Calculated properties

Compound  Symmetry  Theory  G [GPa]  Young's modulus E [GPa]
ZnSiSe3  I-42d  r2SCAN+rVV10  23  59
ZnSiAs₂  I2₁2₁2₁, #24  r2SCAN+rVV10  49  121
SrCaYInTe₄  P2/m, #10  r2SCAN meta-GGA  21  53
Na₂PbNiO₄  C2/m, #12  r2SCAN+U  67  168
Er₁₅Ga₂Si₁₄  Imm2, #44  r2SCAN+rVV10  72  174
TiMo2C2  P-3m1  DFT (PBEsol)  148  380
HfZn₂In  P4/mmm, #123  r2SCAN meta-GGA  65  162
SiTe2  P21/c  r2SCAN meta-GGA  9  23